First-principles data

Within GGA-PBEsol, FeCo4Sb4 (I4/m) (remark: doubtful: the cell and its end members may not have kept one structure) is found to have a mixing enthalpy with respect to I4/m Fe5Sb4 and I4/m Co5Sb4 of -38.33 meV/atom.

Within SOGGA, Fe4CoSb4 (I4/m) (remark: doubtful: it includes the strain energy of another functional's geometry) is found to have a mixing enthalpy with respect to I4/m Fe5Sb4 and I4/m Co5Sb4 of 34.06 meV/atom.